Computed values

LAK on r2SCAN geometries predicts that an O atom (bonded to 3 Ga at 1.88 to 1.92 Å) in amorphous InGaZnO4 of low density (5.53 g/cm³) (defect-free, quenched sample 7) (remark: such values missed their lab check; a learned potential made the glass) has a ¹⁷O NMR quadrupolar coupling parameter C_Q of 5.08 MHz.